Computed values

compound, symmetry, system, functional, remark, formation energy [eV]
silicon, #17, "Va_Si[0] center (site 3 of 7), 72-site supercell, all Δμ = 0 relative to the elemental phases", BEEF-vdW, doubtful: it includes the strain energy of another functional's geometry, 3.57
ordered Ge0.375Si0.625, #121, "Ge_Si[0] center (next to 3 Ge and 1 Si), Ge-rich case, periodic cell with 64 atoms", PBEsol, -, 0.02
HfCo4Al3, #123, "Co_Hf[0] center, 32-site supercell, all Δμ = 0 relative to the elemental phases", PET-OMat-S (machine-learned potential), -, 1.61
CrCdO6I, #149, "Cr_i[0] center, 27-site supercell, all Δμ = 0 relative to the elemental phases", PBEsol, not the ground state, -2.60
ZrCuSn, #157, "Sn_Zr[0] center, 27-site supercell, all Δμ = 0 relative to the elemental phases", r2SCAN, -, 2.01
YIn3, #12, "Va_Y[0] center (site 2 of 2), In-rich case, periodic cell with 36 atoms", PET-OMAD-S (machine-learned potential), -, 0.27
MgCoNi2C, P4/mmm, "neutral Co vacancy, 30-atom cell, from the pure elements", HSE06, doubtful: it includes the strain energy of another functional's geometry, 0.52
YCu6Ge2, #123, "Cu_Ge[0] center, 36-site supercell, all Δμ = 0 relative to the elemental phases", PBEsol, doubtful, 0.76
Ir3Ni5, Cmmm, "neutral Ni vacancy (site 2 of 3), 32-atom cell, Ni-rich", SevenNet-l3i5 (machine-learned potential), -, 1.46
Cu2HgO4, #141, "H_i[0] center, 28-site supercell, all Δμ = 0 relative to the elemental phases", HSE06, doubtful: it includes the strain energy of another functional's geometry, -0.67
Y4AlCl5, #2, "Al_i[0] center, 30-site supercell, all Δμ = 0 relative to the elemental phases", SOGGA, doubtful: it includes the strain energy of another functional's geometry, 0.89
La4Te7, #35, "Va_Te[0] center (6-fold site), La-rich case, periodic cell with 33 atoms", LDA, doubtful: it includes the strain energy of another functional's geometry, -0.67
RbLiPbCl6, P312, "neutral Cl interstitial, 27-atom cell, from the pure elements", r2SCAN, -, 0.70
La2Pd3InSn4, #115, "Va_Sn[0] center (site 3 of 3), 30-site supercell, all Δμ = 0 relative to the elemental phases", PBEsol, -, 1.15
Sr2Ti2O5, #123, "Va_Ti[0] center, 36-site supercell, all Δμ = 0 relative to the elemental phases", SOGGA11, doubtful: it includes the strain energy of another functional's geometry, 2.39
2H-tin disulfide, #164, "H_i[0] center, S-rich case, periodic cell with 27 atoms", optB88-vdW, doubtful: it includes the strain energy of another functional's geometry, 0.78
ordered Mg0.25Cd0.25Zn0.5O, #160, "Va_O[0] center (next to 1 Cd and 3 Mg), 32-site supercell, all Δμ = 0 relative to the elemental phases", r2SCAN, -, 5.04
Y3TiGa12, #123, "Ti_Y[0] center (site 1 of 2), 32-site supercell, all Δμ = 0 relative to the elemental phases", HSE06, doubtful: it includes the strain energy of another functional's geometry, 1.12
La2Pd5Ge2, #123, "Va_La[0] center (12-fold site), 36-site supercell, all Δμ = 0 relative to the elemental phases", rev-vdW-DF2, doubtful: it includes the strain energy of another functional's geometry, 4.24
CaCu8As4, #87, "Va_Cu[0] center (11-fold site), 26-site supercell, all Δμ = 0 relative to the elemental phases", PBEsol, doubtful: it relaxed to a cell whose proportions differ from the given one's by over 8%, 0.53
Pt7Al, #225, "Va_Al[0] center, Al-rich case, periodic cell with 32 atoms", PBEsol+SOC, doubtful, 3.09
MgAu6, P4/mmm, "neutral Au vacancy (8-fold site), 28-atom cell, Mg-rich", MS1, doubtful: it includes the strain energy of another functional's geometry, 0.75
ordered In0.125Ga0.5Al0.375N, #8, "Va_N[0] center (site 2 of 8), 32-site supercell, all Δμ = 0 relative to the elemental phases", PBEsol, -, 5.11
Sc2Rh5GaB2, P4/mbm, "neutral B-on-Ga antisite, 40-atom cell, from the pure elements", PBEsol, -, 2.17